First-principles data

rutile TiO₂, Pd substituting for Ti (Pd_Ti), charge +1, spin 1/2, about C1 symmetry, nucleus: Ti with 6 O at 1.80 to 2.16 Å, 2.16 Å from the atom with the most spin by r2SCAN on HSE06 geometries (remark: hardly checked against measurements for such a metal; a lower, rearranged state exists; in a test radical the isotropic part was over 25% off the all-electron value) => isotropic hyperfine parameter a for ⁴⁷Ti 3.09 MHz, axial component of the ⁴⁷Ti hyperfine tensor, (A∥ − a_iso)/2 -0.17 MHz